{"compound": "PtCu3", "space_group": "C2/m, monoclinic", "method": "r2SCAN", "volume [Å³ per atom]": 12.6}
{"compound": "CuAlI3Br", "space_group": "Cm, monoclinic", "method": "LDA", "volume [Å³ per atom]": 28.5}